Calculated properties

| Compound | Symmetry | System | Method | Remark | Result |
|---|---|---|---|---|---|
| InGaZnO4 quenched into the amorphous state at 3 K ps⁻¹ | - | O atom (neighbours Ga at 1.88 Å (which has 4 O), Zn at 1.93 Å (4 O), Zn at 2.08 Å (4 O), Zn at 2.11 Å (4 O); 2.5 Å from the defect) at an O vacancy (charge +2; the missing O was bonded to 1 In, 1 Ga and 2 Zn; nearest metals Zn at 2.1 Å, In at 2.2 Å, Zn at 2.3 Å, Ga at 2.6 Å and Ga at 3.6 Å) | LAK on r2SCAN geometries | such values missed their lab check; a learned potential made the glass; includes a lasting rearrangement of the glass; the sign means little, as η is near 1 | NQCC C_Q for ¹⁷O -2.85 MHz; EFG tensor asymmetry 0.95 |
| hydrogenated amorphous silicon carbonitride (a-SiCN:H, 39 at.% H, Si36N22C28H54 cell) | - | reaction Si-N + HBr → Si-Br + H-N of one molecule with one Si-N bond, at one 1.76 Å bond picked for a low transition state, with the attacked Si bonded to 1 H, 1 N and 2 C, and the leaving N to 3 Si at angles of 112° and 128° to the bond, with the molecule beside it, before it reacts | r2SCAN+rVV10 | the glass is a bond-switching model; the molecule is no longer intact at the start | Si···N separation of the attacked centre and the leaving atom 1.87 angstrom; distance from the molecule-derived Br to the attacked Si site 3.78 angstrom; internuclear distance r from the transferred H to the Br of the attacking molecule 2.19 angstrom; N···H distance (leaving atom to transferred atom) 1.07 angstrom |
| BiPh3 adsorbed on α-cristobalite SiO2(101) with 4.9 single silanols per nm² | - | non-dissociative adsorption, θ = 0.61 nm⁻² | RPBE-D3//r2SCAN+rVV10 | the same calculation in r2SCAN+rVV10 missed its lab check | E_ads (negative for stable adsorption) -1.04 eV |
| elemental silicon-I | - | substitutional Pd impurity, total spin moment of 0 μB in the +2 charge state and 1 μB in the +1 charge state | r2SCAN | one charge would lose its carrier to a band; such values missed their lab check | lattice relaxation energy in charge state +2, starting from the relaxed structure of charge state +1 0.10 eV; Huang-Rhys parameter for charge state +2, from the relaxed geometry of charge state +1 6.2; effective mode energy in charge state +2, one-dimensional +2/+1 configuration coordinate 15 meV; lattice relaxation energy in charge state +1, starting from the relaxed structure of charge state +2 0.04 eV; Huang-Rhys parameter for charge state +1, from the relaxed geometry of charge state +2 2.3; effective mode energy in charge state +1, one-dimensional +2/+1 configuration coordinate 15 meV |
| monoclinic HfO2 | P21/c | interstitial Ru, net spin 1 μB at charge +1 and 0 μB at charge 0 | HSE06 | such barriers missed their lab check, and real ones can be far lower | electron capture barrier Eb (classical, CCD, initial charge state q = +1) 0.25 eV; non-radiative electron-capture barrier by Marcus theory, starting from charge state +1 0.23 eV |
| O-transfer step from adsorbed OSiO to the Ru(0001) surface, OSiO* → SiO* + O* | - | - | harmonic transition-state theory on RPBE//rev-vdW-DF2 | - | 200 °C forward rate constant, log10(k/s⁻¹) 7.3; 300 °C forward rate constant, log10(k/s⁻¹) 8.4; 400 °C forward rate constant, log10(k/s⁻¹) 9.1; log10 of the backward rate constant in site⁻¹ s⁻¹ at 300 °C and unit coverages 7.9 |
| hafnium zirconate | Pc, no. 7 | defect pair of a C-for-O substitution and a Si-for-Hf substitution, chemically ordered alloy, most stable configuration at every charge state | DD-r2SCAN | the supercell may bias an open shell's anisotropy; not checked against measurements | linear strain dependence of the formation energy under in-plane biaxial tension on (001), defect charge +1, Fermi level pinned at the valence band edge -7 meV/%; formation energy change per unit tensile strain under [100] uniaxial stress, q = +1, EF at the valence band maximum -16 meV/% |
| reaction AlH3(N(CH3)3)* → AlH3* + N(CH3)3* on Mo(110) precovered with 10.7 F per nm² | - | supercell area of 1.12 nm² | optB88-vdW//rev-vdW-DF2 | the same calculation in rev-vdW-DF2 missed its lab check on clean surfaces' barriers; the layer rearranges into a higher form than its reference, and a lower one may exist; an adsorbed state may be short-lived; it may split as it lands; the layer has a lower arrangement that the search missed; the barrier may be too high, as the path starts above the reactants' lowest state; only an estimate, as no saddle converged | reaction barrier measured from the adsorbed reactant 1.74 eV |